Crystal & Symmetry & System & Functional & Computed band gap E$_g$ [eV] & observed \\
\hline
monoclinic Hf$_3$PtS$_2$Se$_6$ & P2/m, #10 & +0.5% strain applied along the [010] axis & r2SCAN50 & 3.09 & - \\
rhombohedral Sn$_5$SiC$_4$ & R3m, #160 & - & vdW-DF-cx & 0.00 & - \\
hexagonal Rn & P6$_3$/mmc, #194 & - & SOGGA & 4.99 & - \\
tetragonal MgAu$_5$Zn$_2$ & I4/mmm, #139 & - & HSE & 0.00 & - \\
rhombohedral CAl$_4$Cl$_6$O & R3m, #160 & - & HSEsol & 3.27 & - \\
tetragonal FePd$_5$ & P4/mmm, #123 & - & HSE & 0.00 & - \\
CrAs & I41md & - & PBEsol+SOC & 0.00 & CrAs (MnP type, Pnma): band gap = 0 eV (a metal, no gap) \\
SnPb4S3Se2 & I4/mmm & - & PBE0 & 0.83 & - \\